Computed values

compound, symmetry, method, magnetic moment [μB/atom]
In3P2O8, I-43d, r2SCAN meta-GGA, 0.0
KSc2Zr2C3Cl2, R-3m, r2SCAN+rVV10, 0.0
2H-silver aluminum oxide, -, r2SCAN meta-GGA, 0.0
GaCdMgLiO4, P2/m, r2SCAN meta-GGA, 0.0
stannic oxide, Pbca, HSE06 hybrid DFT, 0.0
NbTi2ScZn2O10, Pbcm, r2SCAN meta-GGA, 0.0
Al13Ga2La15Pb2O48, R3, r2SCANh, 0.0
AlNi6Ta4Zr2, R-3m, r2SCAN meta-GGA, 0.0